First-principles data

Ru2Co3Ni in P3m1, (11-20) surface, 7.8 Å film by r2SCAN meta-GGA -> net spin moment 1.15 Bohr magnetons per atom
CoPd, (0001) film, roughly 8 Å in thickness, corresponding to a {111} face of the cubic parent by DFT (PBEsol) -> net spin moment 1.04 Bohr magnetons per atom
WCo<sub>2</sub>Ni in I-4m2 by vdW-DF-cx -> net spin moment 0.24 Bohr magnetons per atom
CuVO<sub>3</sub> (010) in Cm, t<sub>film</sub> = 7.8 Å by vdW-DF2 -> net spin moment 0.00 Bohr magnetons per atom
Cr<sub>2</sub>Rh<sub>3</sub>Zn (101) in P4/mmm, t<sub>film</sub> = 5.7 Å by DFT (PBEsol) -> net spin moment 0.96 Bohr magnetons per atom
Cs<sub>2</sub>NaTiF<sub>6</sub> (110) in Fm-3m, t<sub>film</sub> = 6.2 Å by r2SCAN meta-GGA -> net spin moment 0.10 Bohr magnetons per atom
MgNi<sub>3</sub> (0001) in P6<sub>3</sub>/mmc, t<sub>film</sub> = 8.2 Å by HSE06 hybrid DFT -> net spin moment 0.53 Bohr magnetons per atom
RuIr<sub>2</sub>Co (110) in P4/mmm, t<sub>film</sub> = 7.5 Å by DFT (PBEsol) (remark: doubtful) -> net spin moment 0.36 Bohr magnetons per atom